We ran DFT-r2SCAN on AgHg (space group P-3m1) and found that its density is 12.32 g/cm³, its cohesive energy is 1.60 eV/atom and its states at Fermi level is 0.229 per eV per atom.
We ran DFT-r2SCAN on P$_4$Ru$_6$Sr (space group P$\bar{6}$m2) and found that its density is 8.68 g/cm³, its energy above competing phases is 83 meV/atom, its cohesive energy is 5.47 eV/atom and its states at Fermi level is 0.41 per eV per atom.
We ran DFT-r2SCAN on PaIrSi3 (space group I4mm) and found that its density is 9.99 g/cm³, its energy above competing phases is 12 meV/atom, its cohesive energy is 6.18 eV/atom and its states at Fermi level is 0.58 per eV per atom.
In experiments on As2O3 (arsenolite, Fd-3m), the density is 3.87 g/cm³ (298 K, X-ray density). In experiments on As2O3 (arsenolite, Fd-3m), the cohesive energy is 4.1007 eV per atom (0 K). When As2O3 (space group Pna21) is calculated with DFT-r2SCAN, the density is 3.88 g/cm³, the energy above competing phases is 27 meV/atom and the cohesive energy is 4.09 eV/atom.
When Bi2OS2 (space group P4/nmm) is calculated with r2SCAN+rVV10, the density is 7.61 g/cm³, the energy above competing phases is -6 meV/atom and the cohesive energy is 3.58 eV/atom.
When LaCuAs2 (space group P4/nmm) is calculated with DFT-PBEsol, the density is 7.27 g/cm³ and the states at Fermi level is 0.22 per eV per atom.
When Al$_3$Ba$_3$Si (space group Imm2) is calculated with DFT-r2SCAN, the density is 3.69 g/cm³, the energy above competing phases is 46 meV/atom, the cohesive energy is 3.41 eV/atom and the states at Fermi level is 0.40 per eV per atom.
When RuSb$_2$Te (space group P$\bar{1}$) is calculated with r2SCAN+rVV10, the density is 7.80 g/cm³, the energy above competing phases is -26 meV/atom and the cohesive energy is 4.00 eV/atom.
When BaAu (space group Pm-3m) is calculated with DFT-PBE, the density is 8.55 g/cm³, the cohesive energy is 3.18 eV/atom and the states at Fermi level is 0.86 per eV per atom.
Measurements on GaTe (monoclinic, C2/m) find a density of 5.44 g/cm³. We ran DFT-r2SCAN on gallium(II) telluride (space group P6$_3$/mmc) and found that its density is 5.14 g/cm³, its energy above competing phases is -91 meV/atom and its cohesive energy is 3.00 eV/atom.
When layered lithium chromite is calculated with r2SCAN+U, the density is 4.33 g/cm³ and the energy above competing phases is -139 meV/atom.
We ran DFT-r2SCAN on AcPt2Si (space group Cmcm) and found that its density is 12.69 g/cm³, its energy above competing phases is -43 meV/atom, its cohesive energy is 6.09 eV/atom and its states at Fermi level is 0.47 per eV per atom.